Computed values

r2SCAN+rVV10 run on Zr₃GeO₈ (I-42m, #121), As-for-Ge substitution (As_Ge), sublattice concentration 1/4 finished: ΔE_sub = 3.40 eV